We ran GGA-PBEsol on a neutral missing Ni atom (v_Ni) in UNi₂P₂ (#139) (25-atom host supercell, chemical potentials taken from the elemental phases) and found that its E_form is 0.9 eV.

We ran r²SCAN on the (010) surface of MgSc3Zn (Cmcm) (9.5 Å film) and found that its specific surface energy is 1.4 J m⁻².

We ran r²SCAN on Y₂Ga₆As₃N₅ (#38) and found that its electronic density of states near the Fermi level (within about 0.4 eV) is 0.045 states/eV per atom.

We ran RPA@r2SCAN on HfTiGaSi2 (Cm) and found that its E_mix (ref. Hf₂GaSi₂ and Ti₂GaSi₂, both Immm) is 8.110 meV per atom.

We ran r²SCAN on the (100) facet of ordered Cd₀.₂Hg₀.₆Zn₀.₂Te (#44) (6.8 Å thin film) and found that its specific surface energy is 0.2 J m⁻².

When a sheet of CaOBr (C2/m) (2 layers) is calculated with LDA, the hole effective mass (harmonic mean over directions) is 0.844 m0.

When a neutral missing P atom (v_P) (site 3 of 5) in AlB₅P₅As (#6) (supercell size: 24 atoms) is calculated with r²SCAN (remark: doubtful: the cell, or its vacuum, may be too small for this result), the mean outward displacement of first-shell atoms from the defect site is 0.761 Å and the largest host-atom relaxation distance is 0.927 Å.

When PdNb2Se3S3 (Cm) is calculated with PET-MAD-S 1.6 (machine-learned potential) (remark: doubtful: it includes the strain energy of another functional's geometry), the enthalpy of formation is -0.9 eV atom⁻¹.

When Y₆PtZn₅ (#65) is calculated with HSE (remark: doubtful: it includes the strain energy of another functional's geometry), the enthalpy of formation is -0.6 eV atom⁻¹.

When the (101) surface of NaAlH4 (I41/a) (9.0 Å film) is calculated with WC (remark: doubtful: it includes the strain energy of another functional's geometry), the specific surface energy is 0.3 J m⁻².

We ran PBEsol+DMFT on Al₉Ni₄Pt₂ (#146) and found that its calculated energy band gap is 0.0 eV.

We ran r²SCAN on Ta at the Zr position (Ta_Zr) in Ba₃Zr₂PbO₉ (#164) (sublattice concentration 1/6) and found that its a is 5.990 Å, its c-axis length is 7.346 Å, its avg. dopant–NN distance (6 neighbors) is 1.997 Å and its per-atom volume change ΔV/V_0 is 0.626 %.

When Te at the Br position (Te_Br) (next to 2 Bi) in Cs₃Bi₂Br₉ perovskite (sublattice concentration 1/18) is calculated with N12, the net magnetic moment of the simulation cell (spin only) is 1.001 Bohr magnetons and the highest spin moment of any atom is 0.404 Bohr magnetons.

We ran GGA-PBEsol on Na at the Ge position (Na_Ge) in C11b MoGe₂ (sublattice concentration 1/18) and found that its substitution energy E_sub is 2.3 eV.

We ran r²SCAN on the (110) facet of Heusler ScPd₂Sn (9.2 Å thin film) and found that its mean nearest-neighbor separation is 2.743 Å, its vertical distance between the film's topmost and bottommost nuclei is 7.089 Å and its separation of the closest pair of atoms is 2.691 Å.

When Co3Al4 (R3m) is calculated with GGA-PBEsol, the a is 2.702 Å and the c-axis length is 42.65 Å.

When Se substituting for Ga in zinc-blende GaP (F-43m) (12.5% Se) is calculated with HSE, the calculated energy separation between the highest filled and lowest empty states is 0.000 eV.

When a neutral N vacancy (next to 3 Nb and 3 W) in TiNbWN3 (P3m1) (24-atom cell, from the pure elements) is calculated with MACE-MPA-0 (machine-learned potential), the E_form is 2.5 eV.

We ran PET-OMAD-S (machine-learned potential) on BaPtGaPbGe (Aem2) and found that its K_0 is 66 GPa.

We ran HSE on a neutral missing Ge atom (v_Ge) in Si₄C₃Ge (#31) (supercell size: 32 atoms) and found that its electronic density of states near the Fermi level (within about 0.4 eV) is 0.094 states/eV per atom.

When a (11-20) thin film of Mn₃N (~8 Å thick, outermost Mn replaced by Fe) is calculated with r²SCAN (remark: doubtful), the E_vac − E_F is 4.1 eV.

We ran LDA on neutral antisite Al on the Fe sublattice (Al_Fe) (site 2 of 2) in UFe₈Al₄ (#12) (26-atom host supercell, chemical potentials taken from the elemental phases) (remark: doubtful: it includes the strain energy of another functional's geometry) and found that its E_form is -1.0 eV.

We ran GGA-PBEsol on the (100) surface of TaNi5 (C2/m) (15.2 Å film) and found that its electronic density of states near the Fermi level (within about 0.2 eV) is 0.914 states/eV per atom.

We ran HSE on neutral antisite Y on the Pt sublattice (Y_Pt) in YPt₂Al₃ (#164) (supercell size: 54 atoms) and found that its electronic density of states near the Fermi level (within about 0.4 eV) is 0.299 states/eV per atom.